Calculations on a Pca2_1 HfO2 (011) slab in vacuum (10 cation layers) (c as the polar axis, unpassivated) with one-shot HSE06 on r²SCAN+rVV10 orbitals and geometries (remark: this method missed its lab check; it may have no barrier to the lower form; only metastable; the k-mesh can miss a band edge) yield an ionisation energy (from the bulk band edge, polarization's positive face) of 5.72 eV and an ionisation energy (from the bulk band edge, polarization's negative face) of 8.65 eV.
Calculations on an antipolar Pbca ZrO2 (100) slab in vacuum (2 cation layers) (orientation given in the axes of a 10.1 × 5.3 × 5.1 Å cell, both faces clean) with one-shot HSE06 on r²SCAN+rVV10 orbitals and geometries (remark: not checked against measurements; the k-mesh can miss a band edge) yield an ionisation energy (mean of both faces) of 8.22 eV, an electron affinity (mean of both faces) of 2.92 eV and a computed band gap (counting any surface states) of 5.30 eV.